Calculated properties

Task: estimate the ensemble Monte Carlo (on r2SCAN's valleys corrected by HSE06) result for SiS2 (P21/c).
Answer: drift velocity of electrons in an electric field of 20 kV/cm 0.29 10⁷ cm/s